DFT results

With PET-MAD (a learned potential), we obtain for the carbon jump from O-site NH via Si⁴⁺ to O, around site 8 (Si-O-Si bond angles 129° and 153°) in model A of the Si(110)/SiO2 interface strained by -8.0% a formation energy relative to the atom in crystalline Si of 3.34 eV and an energy change in the hop of -0.147 eV.